First-principles data

Ga2N3Y (space group P-3m1) / r2SCAN+rVV10 / computed minimum direct band gap: 1.803 eV